Computed values

Task: estimate the r2SCAN result for MgCoIrSn [F-43m].
Answer: formation energy -0.22 eV/atom

Q: What does r2SCAN give for La5In2Ge2 [Cmce]?
A: The formation energy is -0.72 eV/atom.

Q: What does r2SCAN give for V2Ni8Pd [P-1]?
A: The formation energy is -0.09 eV/atom.

Task: estimate the r2SCAN+rVV10 result for LiAgYCl5 [C2/c].
Answer: formation energy -2.01 eV/atom

Q: What does r2SCAN give for Sc4Pb2N [I4/mmm]?
A: The formation energy is -1.05 eV/atom.

Q: What does r2SCAN give for Ag2ScAsSe4 [Imma]?
A: The formation energy is -0.66 eV/atom.

Task: estimate the r2SCAN+U result for MgMn2(BO3)2 [R3].
Answer: formation energy -2.52 eV/atom

Q: What does r2SCAN+rVV10 give for SnSbSe4 [C2/m]?
A: The formation energy is -0.31 eV/atom.

Q: What does r2SCAN give for BaSrAuGeSi2 [Fmmm]?
A: The formation energy is -0.68 eV/atom.

Q: What does r2SCAN give for Y2ScAl6 [P6/mmm]?
A: The formation energy is -0.51 eV/atom.

Q: What does r2SCAN give for HfPd6Zn5 [Cmmm]?
A: The formation energy is -0.61 eV/atom.

Q: What does r2SCAN+rVV10 give for KLiY2Cl8 [P2/m]?
A: The formation energy is -2.50 eV/atom.

Q: What does r2SCAN give for Nd2ZrSe5 [Pnma]?
A: The formation energy is -1.98 eV/atom.

Task: estimate the r2SCAN result for Ca2Au3Sn [Fmmm].
Answer: formation energy -0.72 eV/atom

Q: What does r2SCAN+rVV10 give for Ba2AlAsSe5 [Pnma]?
A: The formation energy is -1.48 eV/atom.

Q: What does r2SCAN give for La3MgZn2 [P4/mmm]?
A: The formation energy is -0.26 eV/atom.